The (100) facet of tetragonal Ti2CN (I41/amd) was studied in DFT (r2SCAN), where its E_vac − EF equals 3.31 eV. Within r2SCAN+U, monoclinic WSi2O6 (C2/c) (remark: the magnetic order is undecided) is found to have a net magnetization of 0.22 μB per atom.